formula, symmetry, method, result
Nb6Ni16Si7, Fm-3m, r2SCAN meta-GGA, imaginary part of the interband dielectric function at 3 eV 14; imaginary part of the interband dielectric function at 5 eV 8.7
trigonal Y₃TeI₇, P3m1, r²SCAN+rVV10, E_hull 18 meV atom⁻¹; atomization energy per atom 3.95 eV/atom; density ρ 4.77 g/cm3; formation energy E_f calculated with spin–orbit coupling (SOC) -1.598 eV/atom
K2SrHgCl6, R3, HSE06 hybrid DFT, computed minimum vertical gap between the valence and conduction bands 4.50 eV; computed band gap with SOC 4.24 eV; computed SOC-corrected minimum direct gap 4.46 eV
rhombohedral La₃AcZr₄O₁₄ (lanthanum actinium zirconium oxide), R3̄m, r2SCAN meta-GGA, hole effective mass mh* in the (001) plane 2.0 m_0; hole mass parallel to the c-axis 1.7 m_0
rhombohedral Ag₂BiSnSe₄ (silver bismuth tin selenide), R3m, r2SCAN meta-GGA, unscreened Drude plasma energy 2.72 eV; lowest bare plasma energy over all polarisations 2.45 eV; energy of the lowest plasmon mode 15.52 eV; solar absorptance at zero transmittance 52 %; visible transmittance T_vis at a film thickness of 10 nm 17 %; spectral width of the hyperbolic regime 0.00 eV
tetragonal La₃SbN, P4/mbm, r²SCAN+rVV10, Fermi-level density of states g(EF) in the presence of SOC 0.66 per eV per atom
monoclinic K₂Ti₂O₅ (potassium titanium oxide), C2/m, r2SCAN meta-GGA, average Bader volume per K atom 19.9 Å3; average Bader volume per Ti atom 7.8 Å3; average Bader volume per O atom 16.9 Å3
triclinic C₁₄H₁₈Cl₂CrN₂, P1̄, r²SCAN+rVV10, occupation n_2p per N atom 3.6; barycentre of the filled part of the N 2p band referenced to the valence band edge Ev -5.62 eV; occupation n_1s per H atom 0.7; barycentre of the filled part of the H 1s band referenced to the valence band edge Ev -6.11 eV; occupation n_3d per Cr atom 4.5; barycentre of the filled part of the Cr 3d band referenced to the valence band edge Ev -0.88 eV